DFT-r2SCAN predicts that HfRuPtCu (Pmmm) has a principal EFG component Vzz at the Hf site of -5.87 ×10²¹ V/m², a ηQ(Hf) of 0.10, a magnitude of e²qQ/h at the Hf site of 478 MHz and a highest Hf NQR frequency of 102 MHz.

DFT-r2SCAN gives PrCo4B4 (P4_2/n) a principal EFG component Vzz at the Co site of 1.77 ×10²¹ V/m², a ηQ(Co) of 0.63, a magnitude of e²qQ/h at the Co site of 18.0 MHz, a highest Co NQR frequency of 3.70 MHz, a principal EFG component Vzz at the B site of 1.15 ×10²¹ V/m² and a ηQ(B) of 0.22.

DFT-r2SCAN gives AuPb2 (I4/mcm) a principal EFG component Vzz at the Au site of -15.3 ×10²¹ V/m², a ηQ(Au) of 0.00, a magnitude of e²qQ/h at the Au site of 202 MHz, a highest Au NQR frequency of 101 MHz and a ηQ(Pb) of 0.44.

DFT-r2SCAN predicts that Sc3Pt2AuIn3 (P-62m) has a principal EFG component Vzz at the Au site of 23.0 ×10²¹ V/m², a ηQ(Au) of 0.00, a magnitude of e²qQ/h at the Au site of 304 MHz and a highest Au NQR frequency of 152 MHz.

DFT-r2SCAN gives Zr3NiPt2Zn2Al (Amm2) a principal EFG component Vzz at the Pt site of 36.5 ×10²¹ V/m² and a ηQ(Pt) of 0.10.

DFT-r2SCAN predicts that Y10OsAl3 (P63/mmc) has a principal EFG component Vzz at the Os site of 30.9 ×10²¹ V/m², a ηQ(Os) of 0.00, a magnitude of e²qQ/h at the Os site of 642 MHz and a highest Os NQR frequency of 321 MHz.

DFT-r2SCAN predicts that AuGeSiP3 (Cm) has a principal EFG component Vzz at the Au site of -4.77 ×10²¹ V/m², a ηQ(Au) of 0.48, a magnitude of e²qQ/h at the Au site of 63.1 MHz and a highest Au NQR frequency of 32.7 MHz.

DFT-r2SCAN predicts that Mg2CoIrAs2 (Ibam) has a principal EFG component Vzz at the Ir site of -0.30 ×10²¹ V/m², a ηQ(Ir) of 0.98, a magnitude of e²qQ/h at the Ir site of 5.91 MHz and a highest Ir NQR frequency of 3.40 MHz.

DFT-r2SCAN predicts that Y2PdAuGa4 (Amm2) has a principal EFG component Vzz at the Au site of 8.11 ×10²¹ V/m² and a ηQ(Au) of 0.35.

DFT-r2SCAN predicts that Pd4Pt4Ag (I4/mmm) has a principal EFG component Vzz at the Ag site of 0.41 ×10²¹ V/m².

DFT-r2SCAN gives YPdPt2Ga2 (P-3m1) a principal EFG component Vzz at the Pt site of 16.0 ×10²¹ V/m² and a ηQ(Pt) of 0.00.

DFT-r2SCAN gives BaPtAuZn2 (I4mm) a principal EFG component Vzz at the Au site of -18.9 ×10²¹ V/m², a ηQ(Au) of 0.00, a magnitude of e²qQ/h at the Au site of 250 MHz and a highest Au NQR frequency of 125 MHz.

DFT-r2SCAN predicts that Zr5Au3S (P6_3/mcm) has a principal EFG component Vzz at the Au site of 21.7 ×10²¹ V/m², a ηQ(Au) of 0.44, a magnitude of e²qQ/h at the Au site of 287 MHz and a highest Au NQR frequency of 148 MHz.

DFT-r2SCAN gives Zr2Ta3Ir (P63/mmc) a principal EFG component Vzz at the Ir site of -7.36 ×10²¹ V/m², a ηQ(Ir) of 0.00, a magnitude of e²qQ/h at the Ir site of 145 MHz and a highest Ir NQR frequency of 72.6 MHz.

DFT-r2SCAN predicts that Sr2Ag3Au (Fmmm) has a principal EFG component Vzz at the Au site of 21.1 ×10²¹ V/m², a ηQ(Au) of 0.00, a magnitude of e²qQ/h at the Au site of 280 MHz and a highest Au NQR frequency of 140 MHz.

DFT-r2SCAN predicts that SrCoAuP (P4/nmm) has a principal EFG component Vzz at the Au site of 40.0 ×10²¹ V/m², a ηQ(Au) of 0.00, a magnitude of e²qQ/h at the Au site of 529 MHz and a highest Au NQR frequency of 264 MHz.

DFT-r2SCAN gives Ti3V3Ir2 (R32) a principal EFG component Vzz at the Ir site of -0.80 ×10²¹ V/m², a ηQ(Ir) of 0.00, a magnitude of e²qQ/h at the Ir site of 15.8 MHz and a highest Ir NQR frequency of 7.90 MHz.

DFT-r2SCAN predicts that Sr2Cu3AuAl4 (P-4m2) has a principal EFG component Vzz at the Au site of 2.25 ×10²¹ V/m² and a ηQ(Au) of 0.00.

DFT-r2SCAN predicts that Ba3PdPt (C2/m) has a principal EFG component Vzz at the Pt site of -1.75 ×10²¹ V/m² and a ηQ(Pt) of 0.54.

DFT-r2SCAN predicts that Pd5PtSb2 (Pbam) has a principal EFG component Vzz at the Pt site of -20.9 ×10²¹ V/m² and a ηQ(Pt) of 0.06.

DFT-r2SCAN gives BaPdPtGa2 (P4/nmm) a principal EFG component Vzz at the Ba site of -0.21 ×10²¹ V/m², a magnitude of e²qQ/h at the Ba site of 1.22 MHz and a highest Ba NQR frequency of 0.608 MHz.

DFT-r2SCAN gives Au2F (C2) a principal EFG component Vzz at the Au site of -12.9 ×10²¹ V/m², a ηQ(Au) of 0.12, a magnitude of e²qQ/h at the Au site of 171 MHz and a highest Au NQR frequency of 85.6 MHz.

r²SCAN+rVV10 predicts that Au2Sb3Xe2F19 (P-1) has a principal EFG component Vzz at the Au site of 19.8 ×10²¹ V/m², a ηQ(Au) of 0.92, a magnitude of e²qQ/h at the Au site of 262 MHz and a highest Au NQR frequency of 148 MHz.

DFT-r2SCAN predicts that Mg3Au2In3 (P-62m) has a principal EFG component Vzz at the Au site of 11.2 ×10²¹ V/m² and a ηQ(Au) of 0.00.

DFT-r2SCAN predicts that La4NiZn (P21/m) has a principal EFG component Vzz at the Ni site of 6.33 ×10²¹ V/m², a ηQ(Ni) of 0.38, a magnitude of e²qQ/h at the Ni site of 24.8 MHz, a highest Ni NQR frequency of 12.7 MHz, a principal EFG component Vzz at the Zn site of 3.16 ×10²¹ V/m² and a ηQ(Zn) of 0.33.

DFT-r2SCAN gives RuPd2Pt2 (R-3m) a principal EFG component Vzz at the Pt site of 7.02 ×10²¹ V/m² and a ηQ(Pt) of 0.00.

DFT-r2SCAN gives IrSe2 (Pnma) a principal EFG component Vzz at the Ir site of 11.3 ×10²¹ V/m², a ηQ(Ir) of 0.68, a magnitude of e²qQ/h at the Ir site of 222 MHz and a highest Ir NQR frequency of 120 MHz.

DFT-r2SCAN gives Y2RhIr3Ge4 (P-4m2) a principal EFG component Vzz at the Rh site of 2.16 ×10²¹ V/m².

DFT-r2SCAN predicts that YMg2Pt2 (I4/mmm) has a principal EFG component Vzz at the Pt site of -23.5 ×10²¹ V/m² and a ηQ(Pt) of 0.00.

r²SCAN+rVV10 gives K2AuP (Cmcm) a principal EFG component Vzz at the Au site of -57.4 ×10²¹ V/m² and a ηQ(Au) of 0.14.

r²SCAN+rVV10 gives BaPtAuBiSb (P2_1/m) a principal EFG component Vzz at the Pt site of -10.2 ×10²¹ V/m² and a ηQ(Pt) of 0.01.

DFT-r2SCAN predicts that Ca5Ir2Zn5 (C2/m) has a principal EFG component Vzz at the Ir site of 15.2 ×10²¹ V/m², a ηQ(Ir) of 0.42, a magnitude of e²qQ/h at the Ir site of 300 MHz and a highest Ir NQR frequency of 154 MHz.